Q: What does r2SCAN give for In4Ga5Bi (Pmmn)?
A: The atomic volume is 24 A^3/atom.

Q: What does r2SCAN give for La2Ir2Ga3 (C2/m)?
A: The number of electrons in occupied 4s states per Ga atom is 1.1, the occupied Ga 4s band center relative to the Fermi level is -6.82 eV, the number of electrons in occupied 4p states per Ga atom is 2.0 and the occupied Ga 4p band center relative to the Fermi level is -3.19 eV.

Q: What does r2SCAN give for Ru2Sn3 (P-4c2)?
A: The mean Ru Bader volume is 19.0 Å³ and the mean Sn Bader volume is 19.2 Å³.

Task: estimate the r2SCAN+U result for AgCdFeF6 (P4_2nm).
Answer: energy offset ΔE to the next same-spin valence band 0.00 eV

Task: estimate the r2SCAN+rVV10 result for CsCuPaSe3 (Cmcm).
Answer: calculated VBM–CBM gap 0.8 eV

Task: estimate the r2SCAN+rVV10 result for KNaIrBr6 (P312).
Answer: free-carrier plasma frequency 0.80 eV, rms electron group velocity at EF 1.26 ×10⁵ m/s, λ × ρ0 101 ×10⁻¹⁶ Ω m², ħω_p,min 0.65 eV, highest plasma frequency ωp in any direction 1.03 eV and resistivity–mean free path product along the best axis 64.0 ×10⁻¹⁶ Ω m²

Task: estimate the r2SCAN + spin-orbit coupling result for SrHPO3·H2O (P2_1/c).
Answer: spin-orbit-induced spin splitting in the valence band 0.00 meV, coefficient α of the SOC-induced valence-band spin splitting 0.00 eV Å, conduction-electron spin splitting 0.00 meV and coefficient α of the linear-in-k spin splitting in the conduction band 0.00 eV Å

Q: What does r2SCAN+U give for Ba2SrFe2O6 (I4/mmm)?
A: The maximum spin moment within an atomic sphere is 3.75 μ_B.